{"compound": "Pt5Ba", "space_group": "#191", "system": "r2SCAN structure", "method": "LAK + Boltzmann transport with a constant mean free path", "remark": "not checked against measurements", "transverse Lorentz-force magnetoresistance Δρ/ρ (mean over three axes, B × MFP = 100 T nm) [%]": 3.2, "transverse Lorentz-force magnetoresistance Δρ/ρ (mean over three axes, B × MFP = 1000 T nm) [%]": 59, "orbital contribution to the longitudinal magnetoresistance at Bλ = 100 T nm, averaged over x, y and z [%]": 1.3, "orbital contribution to the longitudinal magnetoresistance at Bλ = 1000 T nm, averaged over x, y and z [%]": 14}
{"compound": "reaction AlH2(acac)* → AlH(acac)* + H* on Ni(111)", "system": "acac: acetylacetonate", "method": "r2SCAN+rVV10//rev-vdW-DF2", "remark": "the same calculation in rev-vdW-DF2 missed its lab check; a bond is so stretched that an adsorbate may be little more than its pieces; a pose with a barely broken bond is lower", "forward activation barrier from the adsorbed reactant [eV]": 0.00}
{"compound": "conversion of Al(iPr2AMD)(CH3)* to Al(CH3)* and iPr2AMD* on NiAl(110) with both Al and Ni in the terminating layer", "system": "iPr-amd: N,N'-diisopropylacetamidinate", "method": "optB88-vdW//rev-vdW-DF2", "remark": "this method puts whole depositions too far uphill", "energy change of the surface reaction, each species adsorbed on its own [eV]": 0.47}
{"compound": "AlMe3 on Cl-terminated Ge(100)-(2×1) with one Cl per dimer atom", "system": "coverage 0.78 per nm², intact", "method": "RPA@PBEsol//r2SCAN+rVV10", "remark": "not checked against measurements; counts from the monomer, though the vapour can be largely dimers; at best metastable, as a reacted form is lower in r2SCAN+rVV10", "energy of adsorption, negative when adsorption is favorable [eV]": -0.28}
{"compound": "F-covered AlN(0001) (3 F per 4 topmost Al)", "system": "surface Al atom (bonded to 3 N, and to Cl of the adsorbate; 1.7 Å below the adsorbate-free surface's top heavy atom) beside reacted AlCl3 (split into AlCl2 (on Al and F) and Cl (on Al)), coverage 1.00 per nm²", "method": "r2SCAN ΔSCF on r2SCAN+rVV10 geometries", "remark": "its lab check passed, but had no case like this; the slab has an unscreened polarization field; the slab's own field lowers the top's lines by roughly 0.55 eV against the substrate's; its calibration, in a metal, may not carry over; other products may be lower", "Al 2p3/2 core ionization energy (relative to the vacuum level of the surface with no adsorbate, calibrated using one experimental peak) [eV]": 79.91}
{"compound": "gaseous TiI4", "method": "PBE0-D3(BJ)", "R(Ti-I), central atom-ligand [angstrom]": 2.528, "q_IAO of the central Ti [e]": 0.85, "net atomic charge of the central titanium atom by Bader partitioning [e]": 1.71}
{"compound": "[Fe(C4H5NO2)(OH)(H2O)4]²⁺ in aqueous solution", "system": "octahedral, sextet, ligand bound by 1 carbonyl O, protonated at amide N; ligand, in any protonation state: succinimidate", "method": "B3LYP-D4/C-PCM with no outer waters", "bond length from Fe to the ligand's carbonyl O [Å]": 2.053, "iron–hydroxide bond length [angstrom]": 1.839, "shortest Fe–OH2 bond length [angstrom]": 2.086, "largest Fe–O_w bond distance [angstrom]": 2.141}
{"compound": "InGaZnO4", "space_group": "P2/m", "system": "Al on Ga's site next to a vacancy of O, Ga and Zn ordered in rows, charge +2, C1 symmetry, local vibrational mode: the highest of 4, mainly a stretch of O-Al", "method": "r²SCAN", "remark": "its lab check passed, but had no case like this; the structure may be metastable in r2SCAN", "harmonic vibrational frequency [cm⁻¹]": 816, "harmonic LVM frequency with one ¹⁶O located 1.73 Å from the defect Al replaced by ¹⁸O [cm⁻¹]": 792}
{"compound": "hydroxylated monoclinic HfO2(-111), with 2.3 terminal OH and 2.3 bridging OH per nm²", "system": "band of the Zn-C stretch of CH2 bonded to C and Zn (one mode per cell) at the reacting site after the step O-H* + ZnEt2 → O-ZnEt* + C2H6, 1.3 nm² cell", "method": "rev-vdW-DF2", "remark": "not checked against measurements; the product may have lower forms", "infrared band strength per cell for out-of-plane polarisation [km/mol]": 2.1}
{"compound": "substitutional defect S_W in an unsupported 2H-WS2 sheet one monolayer thick", "method": "dielectric-dependent range-separated hybrid r2SCAN", "remark": "an unsure charge correction; such values missed their lab check", "ε(−/2−) − E_v [eV]": 3.11, "E_c − ε(−/2−) [eV]": -0.18, "vacuum-referenced (-1/-2) charge transition level [eV]": -3.32}
{"compound": "Ru", "space_group": "#194", "system": "hop of a single Pd impurity into an adjacent Ru vacancy, 2.64 Å jump with fractional vector 0.33, 0.67, 0.5", "method": "PBEsol + a wind-force scattering model", "remark": "the same calculation in r2SCAN missed its lab check; the calculated sign isn't robust; its sign is often wrong in transition metals", "electromigration wind-force coefficient K, Z*_wind × ρ, with j parallel to the jump vector (negative = force in the direction of electron flow) [micro-ohm cm]": 9}
{"compound": "the aqueous cleavage of the Si-F bond of Si(OH)3-F by water (helped by NH4⁺)", "system": "3 further explicit waters, etchant at 1 mol/L, associative path", "method": "DLPNO-CCSD(T)/CBS//B3LYP-D4 plus ωB97M-V/SMD solvation", "remark": "this method missed its lab check; in ωB97M-V/SMD it lies below a neighboring minimum, so is no barrier from that side", "relative free energy of the second transition structure (H transfer) at 25 °C, with the sum of the isolated reactants set to zero [kJ/mol]": 57.8}
{"compound": "C54 TiSi2 (011) twin boundary with Mg substituting for Si", "system": "0.88 solute atoms per nm², with a the shortest axis and c the longest", "method": "GGA-PBEsol", "remark": "not checked against measurements; the solute's site lies off the boundary plane", "segregation energy from the same sort of site in bulk TiSi2 (negative if bound) at the most stable site [eV]": -0.01}
{"compound": "hydroxylated (001) face of anatase-phase TiO2 bearing 4.7 terminal OH groups per square nanometer", "system": "Mo atom (in ClMoO2; bonded to 2 O and Cl, and to 2 O of the surface) of the adsorbed product of the step O-H* + MoO2Cl2 → O-MoO2Cl* + HCl, coverage 0.78 per nm²", "method": "HSE06 ΔSCF on r2SCAN+rVV10 geometries", "remark": "its lab check passed, but had no case like this; the real surface's full reconstruction is left out; its calibration, in a metal, may not carry over; the product may have lower forms; less sure, as electrons probably drifted into a level that the hole pulls down; functionals disagree widely; less sure for a transition metal in a compound", "Mo 3d5/2 core ionization energy (relative to the vacuum level of the surface with no adsorbate, calibrated using one experimental peak) [eV]": 239.03}
{"compound": "organosilicate glass (SiCOH) with CH2 as a quarter of its bridges (modelled as Si32C16O48H32)", "system": "one CO2 molecule, at one cell's bottleneck, in a ring of 7 Si and 7 O atoms, centred 2.45 Å from the nearest atom of the undisturbed glass, closest contact O to H 2.58 Å", "method": "rev-vdW-DF2 on r2SCAN+rVV10 geometries", "remark": "not checked against measurements; the glass is a bond-switching model", "energy barrier for permeation from the gas phase to the highest saddle point on the most favourable path through the glass [eV]": 0.25, "E_a for diffusion (highest transition state on the easiest route through the glass vs. the most stable site) [eV]": 0.64}
{"compound": "F + Br system (two neutral atoms in free space)", "system": "lowest electronic state found, positive if the Br end is positive", "method": "scalar-relativistic r2SCAN", "electric dipole moment at an internuclear distance of 0.15 Å [D]": 0.18, "electric dipole moment at an internuclear distance of 0.2 Å [D]": -0.13, "electric dipole moment at an internuclear distance of 0.25 Å [D]": -4.26, "electric dipole moment at an internuclear distance of 0.3 Å [D]": -3.17, "electric dipole moment at an internuclear distance of 0.35 Å [D]": -1.84, "electric dipole moment at an internuclear distance of 0.4 Å [D]": -0.62}